With HISS, we obtain for Si on Al's site next to interstitial H in alpha-Al2O3 (space group R-3c) (net spin 0 μB at charge 0 and 1 μB at charge -1) (remark: such values missed their lab check) a Franck–Condon relaxation energy in charge state 0 after a vertical transition from charge state -1 of 1.91 eV, a HR factor, q = 0, starting at the q = -1 geometry of 24, an effective phonon frequency ħΩ for charge state 0 in the 0/-1 configuration coordinate diagram of 74 meV, a Franck–Condon relaxation energy in charge state -1 after a vertical transition from charge state 0 of 1.99 eV, a HR factor, q = -1, starting at the q = 0 geometry of 26 and an effective phonon frequency ħΩ for charge state -1 in the 0/-1 configuration coordinate diagram of 73 meV.
Calculations on an In atom (neighbours O at 2.03, 2.03 and 2.10 Å; H at 1.73 Å; nearest metal Zn at 3.25 Å; 1.73 Å from the defect) at an O vacancy holding one H (charge +1; as H on metal; the missing O was bonded to 2 In and 2 Zn; nearest metals Zn at 2.0 Å, In at 2.1 Å, In at 2.1 Å, Ga at 3.7 Å and Ga at 3.7 Å) in amorphous In-Ga-Zn oxide (In:Ga:Zn = 5:1:6) with DFT (r2SCAN) (remark: not checked against measurements; a learned potential made the glass; includes a lasting rearrangement of the glass; without the cell's charged background, about 0.2 eV higher per unit of positive charge; with the core hole its sign may differ) yield an initial-state In 1s core-level binding energy shift relative to the In average in the defect-free film of 0.12 eV and an initial-state ΔBE(In 1s) vs. the same atom without the defect of 0.21 eV.
With HSE06-D3(BJ)//r2SCAN+rVV10, we obtain for the reaction PH3(g) → PH2* + H* (dissociative adsorption; PH2 goes to the In atom and H to the Sb atom) at two bonded surface atoms (bare In and bare Sb) on bare InSb(110) (1.80 nm² slab cell) (remark: not checked against measurements) a pre-reaction adsorption energy, negative when bound of -0.80 eV and a ΔE_rxn from the separated reactants to the product of -0.37 eV.
Calculations on the band of the symmetric As-H stretch of AsH2 bonded to Si (one mode per cell) at the reacting site after the step AsH3(g) → AsH2* + H* (at the two atoms of one dimer (bare Si and bare Si)) on 2×1 reconstruction of clean Si0.25Ge0.75(001) (lateral cell size 2.5 nm²) with rev-vdW-DF2 (remark: the product may have lower forms) yield a band position (harmonic approximation) of 2037 cm⁻¹.
Calculations on a substitutional oxygen impurity at the antimony site in zinc-blende gallium antimonide (space group #216) (charge +1, C3v symmetry, local vibrational mode: the 2nd highest of 3) with HSE06 at r2SCAN's lattice yield a harmonic frequency calculated in the 64-atom host supercell with one k-point of 275 cm⁻¹.
With DFT (r2SCAN), we obtain for interstitial O near the interface of SiO2 on Si(110) (5.7 Å into the amorphous SiO2 from interface 2, bonded to 1 H + 1 O at charge 0, bonded to 1 H + 1 Si at charge -2) (remark: one site in one model; a metastable level in HSE06; the defect moves or rebonds away from this site; the same calculation in HSE06 missed its lab check) a Fermi energy relative to the Si VBM at which charge states 0 and -1 are equally stable of 0.65 eV.
With r2SCAN+rVV10, we obtain for a BaTiO3/BaSnO3 superlattice (perovskite structure, (110) orientation) (1/1 cation-layer repeat, stress σ = 0, SG P4mm, axes apc ≤ bpc) (remark: not checked against measurements) a cell parameter a of 4.038 angstrom, a lattice parameter b of 4.038 angstrom, a unit-cell edge length c of 4.121 angstrom, a formula unit volume Vfu of 67.18 Å3 and a mean octahedron–anion–octahedron bond angle of 176.3 deg.
With transition-state theory on PBEsol, we obtain for one adsorbed Ge atom on an Ti(0001) substrate (remark: the same calculation in r2SCAN+rVV10 missed its lab check on barriers; the program warned about an electronic state; the prefactor is assumed, and may be tenfold off; only a scale, as the barrier is under 3 kT) a hopping rate per path in the easiest direction at 25 °C of 1.2e+12 s⁻¹, a hopping rate per path in the easiest direction at 100 °C of 2e+12 s⁻¹, a hopping rate per path in the easiest direction at 250 °C of 4.2e+12 s⁻¹ and a hopping rate per path in the easiest direction at 400 °C of 6.7e+12 s⁻¹.